At the DFT (PBE) level, hexagonal P2 Ti1 W1 [P-6m2] shows a net magnetization of 0.00 μ_B/atom. At the r2SCAN meta-GGA level, hexagonal Os1 Sb3 Zr5 [P6<sub>3</sub>/mcm] shows a net magnetization of 0.00 μ_B/atom.